aqueous conversion of [Pb(C6H6O7)(H2O)5] (distorted pentagonal pyramidal, singlet, ligand bound by 1 carboxyl O, protonated at alcohol O and carboxyl O) to [Pb(C6H6O7)] (trigonal pyramidal, singlet, ligand bound by 1 alcohol OH and 2 carboxyl O, protonated at carboxyl O and coordinated alcohol O), balanced by liquid water; ligand, in any protonation state: citrate; r²SCAN-D4/SMD//B3LYP-D4 with no outer waters (remark: not checked against measurements); standard free energy change ΔG° at 25 °C -8.1 kJ mol⁻¹
the aqueous conversion of [Cu(C3H4N2)3(H2O)2]²⁺ (square pyramidal, doublet, ligand bound by 3 ring N, protonated at ring N ×3) to [Cu(C3H4N2)3(H2O)]²⁺ (square planar, doublet, ligand bound by 3 ring N, protonated at ring N ×3), balanced by liquid water; ligand, in any protonation state: imidazole; LC-ωPBE-D3(BJ)/SMD//B3LYP-D4 with no outer waters (remark: not checked against measurements); standard free energy change ΔG° at 25 °C 7.1 kJ mol⁻¹
aqueous conversion of [WO(C3H2O4)(OH)(H2O)2] (distorted octahedral, doublet, ligand bound by 2 carboxyl O) to [WO(C3H2O4)(OH)(H2O)] (trigonal bipyramidal, doublet, ligand bound by 2 carboxyl O), balanced by liquid water; ligand, in any protonation state: malonate; LC-ωPBE-D3(BJ)/SMD//B3LYP-D4 with no outer waters (remark: not checked against measurements); standard free energy change ΔG° at 25 °C 16.1 kJ mol⁻¹
aqueous conversion of [VO(H2PO4)(H2O)4]⁺ (distorted octahedral, doublet, ligand bound by 1 phosphoryl O, protonated at phosphoryl O ×2) to [VO(H2PO4)(H2O)3]⁺ (square pyramidal, doublet, ligand bound by 1 phosphoryl O, protonated at phosphoryl O ×2), balanced by liquid water; ligand, in any protonation state: phosphate; r²SCAN-D4/SMD//B3LYP-D4 with no outer waters (remark: not checked against measurements); standard free energy change ΔG° at 25 °C 8.1 kJ mol⁻¹
the aqueous conversion of [RuO2(C2H3O2)(OH)(H2O)] (trigonal bipyramidal, triplet, ligand bound by 1 carboxyl O) to [RuO2(C2H3O2)(OH)(H2O)2] (octahedral, singlet, ligand bound by 1 carboxyl O), balanced by liquid water; ligand, in any protonation state: acetate; ωB97M-V/SMD//B3LYP-D4 with 12 explicit outer waters and a learned potential's vibrations (remark: not checked against measurements; unsure by about 10 kJ/mol); standard free energy change ΔG° at 25 °C 27.0 kJ mol⁻¹
aqueous conversion of [Ru(NH3)6(H2O)]⁴⁺ (capped trigonal prismatic, singlet) to [Ru(NH3)6]⁴⁺ (octahedral, triplet), reaction balanced with liquid water; ωB97M-V/SMD//B3LYP-D4 with 12 explicit outer waters and a learned potential's vibrations (remark: not checked against measurements; unsure by about 10 kJ/mol); standard free energy change ΔG° at 25 °C 29.0 kJ mol⁻¹
the aqueous conversion of [Hf(C2H3NO2)(OH)4]²⁻ (distorted octahedral, singlet, ligand bound by 1 O on N and 1 carbonyl O) to [Hf(C2H4NO2)(OH)5]²⁻ (octahedral, singlet, ligand bound by 1 O on N, protonated at amide N), balanced by liquid water; ligand, in any protonation state: acetohydroxamate; PBE0-D3(BJ)/SMD//B3LYP-D4 with no outer waters (remark: not checked against measurements); standard free energy change ΔG° at 25 °C 8.7 kJ mol⁻¹
aqueous conversion of [Ce(C5H7O2)2(H2O)4]⁺ (square antiprismatic, doublet, ligand bound by 4 carbonyl O) to [Ce(C5H7O2)2(H2O)3]⁺ (capped octahedral, doublet, ligand bound by 4 carbonyl O), balanced by liquid water; ligand, in any protonation state: acetylacetonate; ωB97M-V/SMD//B3LYP-D4 with no outer waters (remark: not checked against measurements); standard free energy change ΔG° at 25 °C 8.2 kJ mol⁻¹
aqueous conversion of [CuI2(H2O)3] (square pyramidal, doublet) to [CuI2(H2O)4] (octahedral, doublet), reaction balanced with liquid water; r²SCAN-D4/SMD//B3LYP-D4 with no outer waters (remark: not checked against measurements); standard free energy change ΔG° at 25 °C 10.3 kJ mol⁻¹
the aqueous conversion of [Hg(NH2OH)(OH)(H2O)2]⁺ (distorted seesaw, singlet, ligand bound by 1 amine N, protonated at O on N) to [Hg(NH2OH)(OH)(H2O)]⁺ (T-shaped, singlet, ligand bound by 1 amine N, protonated at O on N), balanced by liquid water; ligand, in any protonation state: hydroxylamine; PBE0-D3(BJ)/SMD//B3LYP-D4 with no outer waters (remark: not checked against measurements); standard free energy change ΔG° at 25 °C -4.4 kJ mol⁻¹
aqueous conversion of [VO2(C2H4O2)2(H2O)2]⁺ (distorted octahedral, singlet, ligand bound by 2 carboxyl O, protonated at carboxyl O ×2) to [VO2(C2H4O2)2(H2O)]⁺ (trigonal bipyramidal, singlet, ligand bound by 2 carboxyl O, protonated at carboxyl O ×2), balanced by liquid water; ligand, in any protonation state: acetate; LC-ωPBE-D3(BJ)/SMD//B3LYP-D4 with no outer waters (remark: not checked against measurements); standard free energy change ΔG° at 25 °C 2.6 kJ mol⁻¹
the aqueous conversion of [Ce(C2H3O2)2(OH)(H2O)3] (square antiprismatic, doublet, ligand bound by 4 carboxyl O) to [Ce(C2H3O2)2(OH)(H2O)4] (capped square antiprismatic, doublet, ligand bound by 4 carboxyl O), balanced by liquid water; ligand, in any protonation state: acetate; ωB97M-V/SMD//B3LYP-D4 with 12 explicit outer waters and a learned potential's vibrations (remark: not checked against measurements; unsure by about 10 kJ/mol); standard free energy change ΔG° at 25 °C 1.0 kJ mol⁻¹